DFT results

Mn2AuBr8 (C2/m) by r2SCAN+U+rVV10 => shortest Au–Br distance 2.45 Å, shortest Mn–Br distance 2.48 Å
Ni2In-type Zr₂Al by r²SCAN => shortest Zr–Al distance 2.83 Å, smallest zirconium–zirconium separation d_min 2.97 Å
Sr₂MnScO₆ (Fm3̄m) by r2SCAN+U => shortest Mn–O distance 1.88 Å, shortest Sc–O distance 2.06 Å, shortest Sr–O distance 2.79 Å
Li₂PdSe₂ (Cmc2₁) by r²SCAN => shortest Pd–Se distance 2.48 Å, shortest Li–Se distance 2.59 Å